At the r²SCAN+rVV10 shifted to the HSE06 gap level, monoclinic (NH4)2CuF4·2H2O [No. 15] shows a lowest photon energy with direct absorption coefficient α_dir ≥ 1 μm⁻¹ of 4.97 eV, a calculated optical absorption onset relative to E_g of 0.00 eV, a lowest photon energy with direct absorption coefficient α_dir ≥ 10 μm⁻¹ of 5.95 eV, a direct contribution to the absorption coefficient at 589 nm of 0.00 per μm and an ideal PCE at 0.5 μm absorber thickness (direct transitions only) of 0.0 %.

According to r²SCAN, YCoZn [Amm2] has a distance between the nearest cobalt and zinc atoms of 2.53 Å and a distance between the nearest yttrium and cobalt atoms of 2.82 Å.

According to r²SCAN+U, rhombohedral MnAg6F12 [No. 148] has a calculated total gap width in the non-metallic spin channel of 2.43 eV.

At the r²SCAN+U level, monoclinic TiCuLa2O6 [No. 14] shows a ⟨μ_spin(Cu)⟩ including induced moments of 1 μB.

At the r²SCAN level, Y2CoPtAl4 [Amm2] shows a ρ × λ (worst axis) of 24.5 ×10⁻¹⁶ Ω m².

According to r²SCAN+U+rVV10, tetragonal In2MnCsCl5 [No. 140] has a calculated minimum direct energy gap of 2.84 eV.

According to r²SCAN, Sc4MgGa3 [R-3m] has a ρ × λ (worst axis) of 24.5 ×10⁻¹⁶ Ω m².

At the r²SCAN+U level, trigonal RuMn2Sr3O9 [No. 164] shows a magnetization M of 0.27 μ_B/atom.